Ta2V3Fe [R-3m]
functional: r2SCAN meta-GGA
largest spin moment within a sphere: 1.54 μB

MoPd6In [P4/mmm]
functional: r2SCAN meta-GGA
largest spin moment within a sphere: 0.96 μB

Sc4Co2IrCu [R-3m]
functional: r2SCAN meta-GGA
largest spin moment within a sphere: 1.45 μB

Rb2Na4Co2O5 [P42/mnm]
functional: r2SCAN+U
largest spin moment within a sphere: 2.32 μB
best other order less best altermagnet: -63 meV per magnetic atom

NiRuF5 [C2/c]
functional: r2SCAN+U
largest spin moment within a sphere: 1.71 μB
best other order less best altermagnet: -7.1 meV per magnetic atom

Y6MgZn [I4/mmm]
functional: r2SCAN meta-GGA
largest spin moment within a sphere: 0.28 μB

Mn2RhZn [F-43m]
functional: r2SCAN meta-GGA
largest spin moment within a sphere: 3.79 μB

β-CrO(OH) [Pmn21]
functional: r2SCAN+U
largest spin moment within a sphere: 2.41 μB
best other order less best altermagnet: -19 meV per magnetic atom

Rb3Ce2ThTe6 [C2/m]
functional: r2SCAN+rVV10
largest spin moment within a sphere: 1.20 μB

MnRu6Ga5 [Cmmm]
functional: r2SCAN meta-GGA
largest spin moment within a sphere: 3.13 μB

Gd2O2(SO4) [C2/c]
functional: r2SCAN meta-GGA
largest spin moment within a sphere: 6.86 μB
best other order less best altermagnet: -1.9 meV per magnetic atom

Sc3Mn8Al [P1]
functional: r2SCAN meta-GGA
largest spin moment within a sphere: 3.53 μB